Computed values

With r2SCAN, we obtain for BAlSbAs [Cm] (remark: doubtful: it includes the strain energy of another functional's geometry) an E − E(Pm order, 50% unlike pairs) of -39.02 meV atom⁻¹.
Calculations on InGa2As3 [Pm] (Pm-type order, 44% pairs of dissimilar atoms) with PBEsol yield an E − E(Pm order, 50% unlike pairs) of -1.858 meV atom⁻¹.
With LDA, we obtain for In2SeS [Cm] (remark: doubtful: it includes the strain energy of another functional's geometry) an E − E(Pm order, 50% unlike pairs) of 1.403 meV atom⁻¹.
Calculations on Mo4S5Se3 [Pm] (Pm order with 55% unlike pairs) with LDA (remark: doubtful: it includes the strain energy of another functional's geometry) yield an E − E(Pm order, 50% unlike pairs) of -1.173 meV atom⁻¹.